First-principles data

compound & symmetry & case & functional & remark & result \\
\hline
orthorhombic ZrAl & Cmcm, No. 63 & N interstitial defect neighboring the Zr vacancy, in a hole beside the vacant site & PBEsol + defect scattering theory & not checked against measurements; another form has nearly the same energy & Tr(Δρ$_0$)/(3c) (c → 0) 50.3 μΩ cm per at.% \\
amorphous In-Ga oxide (In:Ga = 1:5) & - & O atom (of a hydroxyl; neighbours Ga at 1.91 Å (which has 4 O), Ga at 1.97 Å (5 O); H at 0.999 Å; 1.0 Å from the defect) at interstitial H (charge +1; as a hydroxyl; nearest metals Ga at 2.3 Å, Ga at 2.4 Å, Ga at 2.5 Å, In at 3.1 Å and In at 3.2 Å), 1 eV broadening, energy scale calibrated to ZnO's measured peak & LAK with a full core hole on r2SCAN geometries & not checked against measurements; a learned potential made the glass & O K-edge XANES peak cross-section (only peak) 1.71 Mb \\
cubic W & Pm-3n, No. 223 & A15 structure, in tension along [111], other stresses relaxed & PBEsol & the same calculation in r2SCAN missed its lab check; the structure may change to another form before the highest stress; the functionals may not fail in the same way & ideal tensile strength (first maximum of the true stress) 31.3 GPa \\
BH$_3$* → BH$_2$* + H* on acac-precovered Ru(10-15) (1.8 acac/nm²) & - & 1.69 nm² cell, acac: acetylacetonate & harmonic transition-state theory on optB88-vdW//rev-vdW-DF2 & the same calculation in rev-vdW-DF2 missed its lab check on clean surfaces' barriers; the barrier may be too high, as the path starts above the reactants' lowest state; any barrier to entering the layer is left out & log10 of the unblocked reaction probability per gas-surface encounter at 300 °C (no blocking by the layer) 0.0 \\
GaN(10-10) fully covered with Ga-OH and N-H groups (one OH per top Ga, one H per top N) & - & surface O atom (bonded to H, and to Si of the adsorbate; accepting an H bond from N, donating an H bond to O; 0.9 Å above the adsorbate-free surface's top heavy atom) beside reacted SiMe3Cl (split into C3H10OSi (with OH from the slab, with no bond to the surface) and Cl (on Ga)), coverage 1.01 per nm² & PBEsol ΔSCF on r2SCAN+rVV10 geometries & its lab check passed, but had no case like this; other products may be lower & O 1s binding energy (referenced to the vacuum level of the adsorbate-free surface, calibrated to one measured line) 536.12 eV \\
reaction Rh(cod)(Cp)* → Rh(cod)* + (Cp)* on Rh(100) & - & cod: 1,5-cyclooctadiene & harmonic transition-state theory on optB88-vdW//rev-vdW-DF2 & the same calculation in rev-vdW-DF2 missed its lab check on barriers; the path may rise further; only an estimate, as no saddle converged & decadic logarithm of the forward rate coefficient in s⁻¹ at 200 °C 5.1; decadic logarithm of the forward rate coefficient in s⁻¹ at 300 °C 6.3; decadic logarithm of the forward rate coefficient in s⁻¹ at 400 °C 7.1; log10 of the reverse rate constant in s⁻¹ at 300 °C, per site at unit coverages -16.3; log₁₀ of the surface reaction probability per collision from the gas phase at 300 °C 0.0 \\
otherwise clean Ge(001)-2×1 & - & reaction NH* → N* + H* (decomposition of an adsorbed fragment; the group's H moves to a surface Ge atom that is bonded to its site) bridging neighbouring atoms of two dimers in one row (Ge and Ge), 2.56 nm² cell & r2SCAN+rVV10 & not checked against measurements; the surface rearranged as it relaxed & ΔE$_{rxn}$ 0.98 eV \\
reaction Mo(CH3C(CH2)(CH3)N)((CH3)3CN)(N(CH3)2)2* → Mo((CH3)3CN)(N(CH3)2)2* + CH3C(CH2)(CH3)N* on Mo/Si-terminated tetragonal MoSi2(110) & - & - & harmonic transition-state theory on optB88-vdW//rev-vdW-DF2 & the same calculation in rev-vdW-DF2 missed its lab check on barriers; the barrier may be too low, as DFT didn't follow the whole path & decadic logarithm of the forward rate coefficient in s⁻¹ at 200 °C 8.7; decadic logarithm of the forward rate coefficient in s⁻¹ at 300 °C 9.6; decadic logarithm of the forward rate coefficient in s⁻¹ at 400 °C 10.2; log10 of the reverse rate constant in s⁻¹ at 300 °C, per site at unit coverages -2.7 \\
cubic InAl$_3$As$_4$ & P-43m, No. 215 & C interstitial defect, an ordered alloy & G0W0@r2SCAN + r2SCAN relaxation energies & a lower state may be missing; not converged with the cell's size; not checked against measurements & (0/+1) donor level above the valence band 0.93 eV; (-1/0) acceptor level above the valence band 1.45 eV \\
amorphous mixed oxide of indium, gallium and zinc in the atomic proportions 1:1:4 & - & In atom (bonded to 6 O and 1 H; to 6 O without the defect; 1.97 Å from the defect) at interstitial H (charge -1; as H on metal; nearest metals Zn at 1.7 Å, In at 2.0 Å, Zn at 2.8 Å, In at 3.3 Å and Zn at 3.4 Å) & HSE06 on r2SCAN geometries & such values missed their lab check, which had only other elements; a learned potential made the glass; usually not the lowest form at this charge & indium-115 quadrupolar coupling C_Q 166 MHz \\
hydroxylated hexagonal La2O3(0001), with 10.0 OH per nm² & - & C atom (in C6H17N2OZr; bonded to 2 H, N and C; one of 2 alike) of the adsorbed product of the step O-Zr(NEtMe)3* + H2O → O-Zr(NEtMe)2(OH)* + HNEtMe (earlier: Zr(NEtMe)4 binds at O-H and loses NEtMe as HNEtMe), coverage 0.83 per nm² & r2SCAN+rVV10 & one of several forms of this termination; the surface is metastable, as it has a lower form; the product may have lower forms & smallest bond length d(C–H) 1.10 Å; distance from C to its farthest bonded H neighbor 1.11 Å; bond distance R(C–N) 1.45 Å; C–C bond length 1.53 Å; perpendicular height above the outermost heavy atom of the adsorbate-free substrate 2.6 Å \\
bare Mo(110) surface & - & band of the Pt-C stretch of CH3 bonded to Pt (mixed with the Pt-C stretch of CH3 bonded to two Mo and Pt; one mode per cell) at the reacting site after the step Pt(MeCp)Me3 → Pt(MeCp)Me2* + Me*, 1.1 nm² cell & r2SCAN+rVV10 & such values missed their lab check in r2SCAN+rVV10; other bonds also changed, which the equation doesn't show; the product may have lower forms & harmonic frequency 483 cm⁻¹; harmonic vibrational frequency upon H-to-D isotopic substitution 439 cm⁻¹ \\
fluorinated monoclinic ZrO2(-111), with 18.0 F per nm² & - & reaction Zr* + F* + C2H6(g) → Zr(C2H5)* + HF(g) at a top Zr atom (originally bonded to 6 F; already out on the surface, 6.4 Å from its lattice site), in a rebuilt form of the surface, 1.33 nm² cell & HSE06-D3(BJ)//r2SCAN+rVV10 & not checked against measurements; includes a rearrangement of the surface; the surface has many rebuilt forms, and lower ones may exist; the surface is metastable, as it has a lower form & reaction energy of the ligand's uptake 2.42 eV \\
O vacancy (V_O) near the interface in Al-doped HfO$_2$ on SiO$_2$ on Si(001) & - & 0.8 Å into the amorphous SiO2 from interface 2, the first interface of SiO2 with HfO2, total charge 0, reaction: Si-Si + a free H atom → Si• + H-Si, or a bridge of H & LC-ωPBE & one path at one site in one model; may include a change elsewhere in the stack; not checked against measurements & initial-state energy vs. neutral site plus a gas-phase H atom 0.13 eV; E$_{TS}$ relative to the isolated neutral site and a free H atom 0.18 eV; final-state energy referenced to the neutral site and a free hydrogen atom -0.76 eV \\
Y/H co-substituted polar orthorhombic ZrO$_2$, Y at 6.25% of the cation sublattice and H at 3.12% of the anion sublattice & - & stress-free, one quasi-random Zr30Y2O62H2 cell & r2SCAN+rVV10 & - & mean net Bader charge of Y 2.23 e; mean net Bader charge of Zr 2.68 e; mean net Bader charge of O -1.35 e; mean net Bader charge of H -0.65 e \\
4H-SiC & - & Cl at the C position neighboring a H interstitial defect, on the hexagonal site of C, net spin 1 μB at charge +1 and 0 μB at charge 0, in a metastable form at charge +1 & DD-r2SCAN & from an extrapolated curve; such barriers missed their lab check, and real ones can be far lower & height of the crossing point above the initial-state minimum in the configuration coordinate diagram, hole capture at q = 0 2.23 eV \\